Calculated properties

PBE gives a neutral Ba vacancy (site 1 of 2) in trigonal Ru2CaBa3O9 in P-3m1 (30-site supercell) (remark: doubtful) a D(E) averaged from about 0.4 eV below to about 0.4 eV above EF of 0.557 states/eV per atom.

r2SCAN+D3(BJ) gives TaNb3S8 in P-3m1 a D(E) averaged from about 0.4 eV below to about 0.4 eV above EF of 0.502 states/eV per atom, a max. Γ phonon freq. (computed cell) of 396.2 cm-1 and a ΔE_mix vs. P-3m1 TaS2 and P-3m1 NbS2 of -2.317 meV atom⁻¹.